Simulation summary

1. zinc-blende SiGe (space group F-43m), vacancy of Ge next to a vacancy of Si, an ordered alloy, charge -1, spin 1/2, about C1 symmetry, nucleus: Si with 3 Ge at 2.47 to 2.61 Å and 2 Si at 2.78 to 2.82 Å, 4.41 Å from the atom with the most spin: DD-PBE0 on HSE06 geometries (remark: the ground state is unsure; sensitive to the k-mesh) spin density integrated over the atom's Voronoi cell 0.026 electrons
2. diamond cubic Si (space group Fd-3m), Ga on Si's site next to a vacancy of Si, charge 0, spin 1/2, about Cs symmetry, nucleus: Si with 3 Si at 2.34 to 2.35 Å, with the most spin: r²SCAN on HSE06 geometries spin density integrated over the atom's Voronoi cell 0.506 electrons
3. alpha-quartz SiO2, F_i-As_Si complex, charge +1, spin 1/2, about C1 symmetry, nucleus: Si with 4 O at 1.60 to 1.65 Å, 2.57 Å from the atom with the most spin: r²SCAN on HSE06 geometries spin density integrated over the atom's Voronoi cell -0.006 electrons
4. 4H-SiC, point defect Ti_i, 4H polytype, charge +1, spin 3/2, about C3v symmetry, nucleus: Si with 4 C at 1.88 to 1.89 Å, 3.68 Å from the atom with the most spin, mean of 3 alike: DD-PBE0 on HSE06 geometries spin density integrated over the atom's Voronoi cell 0.016 electrons
5. monoclinic HfO2, point defect S_O, charge -1, spin 1/2, on the O site with 3 Hf at a mean 2.08 Å, about C1 symmetry, nucleus: Hf with 7 O at 2.05 to 2.24 Å, 3.31 Å from the atom with the most spin: HSE06 hybrid DFT spin density integrated over the atom's Voronoi cell 0.035 electrons, local s-channel spin population (PAW-sphere projection) 0.001 electrons, atomic d spin population ρd (PAW sphere) 0.034 electrons
6. monoclinic ZrO2 (space group P21/c), Cl on O's site next to a vacancy of O, charge -2, spin 1/2, on the O site with 4 Zr at a mean 2.21 Å and the O site with 3 Zr at a mean 2.09 Å, about C1 symmetry, nucleus: Zr with 6 O at 2.10 to 2.30 Å, with the most spin: HSE06 hybrid DFT spin density integrated over the atom's Voronoi cell 0.234 electrons, local s-channel spin population (PAW-sphere projection) 0.014 electrons, integrated p spin density inside the atomic PAW sphere 0.001 electrons, atomic d spin population ρd (PAW sphere) 0.142 electrons, f component of the site's PAW-sphere spin magnetisation 0.001 electrons
7. beta-Si3N4, point defect Fe_i, charge 0, spin 1, about S6 symmetry, nucleus: Fe with 6 N at 2.47 to 2.48 Å and 6 Si at 2.77 Å, part of the defect and with the most spin: HSE06 hybrid DFT spin density integrated over the atom's Voronoi cell 2.266 electrons, local s-channel spin population (PAW-sphere projection) -0.042 electrons, integrated p spin density inside the atomic PAW sphere 0.004 electrons, atomic d spin population ρd (PAW sphere) 2.384 electrons
8. sinoite (Si2N2O), point defect Cu_Si, charge +1, spin 2, about C1 symmetry, nucleus: Si with 1 O at 1.61 Å and 3 N at 1.70 to 1.76 Å, 3.0 Å from the atom with the most spin: DD-PBE0 on HSE06 geometries spin density integrated over the atom's Voronoi cell 0.000 electrons